At the r2SCAN+rVV10 level, BiS3Sb2 (space group P-3m1) shows a K0 of 35 GPa. At the DFT (r2SCAN) level, the In4Li3Sc (11-20) surface (space group R-3m) shows a surface energy of 0.77 J/m². At the DFT (PBEsol) level, the GaLaMg (11-21) surface (space group P-62m) shows a surface energy of 1.02 J/m². At the r2SCAN+rVV10 level, AsHfTe (space group Immm) shows a K0 of 93 GPa. At the hybrid DFT (HSE06) level, anti-K2NiF4-type Bi2Ca4O shows a theoretical direct band gap of 1.76 eV, a volumetric mass density of 5.31 g/cm³ and an energy above the lowest-energy combination of other phases of -53 meV atom⁻¹. At the DFT (r2SCAN) level, C2Nb4Si (space group Cmcm) shows a ΔHf of -0.67 eV per atom. At the DFT (r2SCAN) level, IrOsScZr (space group F-43m) shows a total magnetic moment per atom of 0.00 μB per atom. According to r2SCAN0, CaHgO2 (space group R-3m) has an electronic dielectric constant of 3.54, a frequency of the softest optical mode at the Brillouin-zone center of 124 cm^-1 and a highest zone-centre phonon wavenumber with the longitudinal-optical (LO) correction of 771 cm^-1. At the an optimally tuned hybrid (PBE-based) level, LiTaO2 (space group P63/mmc) shows a tuned fraction of short-range exact exchange of 17.6 % and a spread of the Wannier function used for tuning of 4.94 Å². According to DFT (r2SCAN), 1T-ZrTe2 (space group P-3m1) has a mean interband contribution to Im ε between 800 and 2500 nm of 16.5, a volume-normalized absorption cross-section of a small spherical particle in water, averaged over λ = 700–1350 nm of 4.7 μm² per μm³ and a volume-normalized absorption cross-section of a small spherical particle in water, averaged over λ = 400–700 nm of 18.4 μm² per μm³. According to Boltzmann equation in r2SCAN+U, InCr(BO3)2 (space group R-3) (remark: without scattering by spins) has a r2SCAN+U Boltzmann-transport phonon thermal conductivity anisotropy factor (highest/lowest direction) at T = 300 K of 1.20, a κ_lat along the lowest-conductivity axis (T = 300 K, BTE, r²SCAN+U) of 18.60 W/(m K), an average lattice thermal conductivity at 300 K from the Boltzmann transport equation with r2SCAN+U of 21.08 W/(m K) and a κl,avg at T = 300 K and grain size d = 20 nm from r²SCAN+U of 5.72 W/(m K). According to DFT (r2SCAN), AsGaMg2N4 (space group Pmn21) has a lattice contribution to the thermal conductivity at 300 K, maximized over direction (Boltzmann equation, r2SCAN functional) of 66.66 W/(m K).